Simulation summary

When ZnGeSbP (Cc) is calculated with r²SCAN+rVV10, the mean effective mass m* of the heavier charge carrier is 0.27 m0.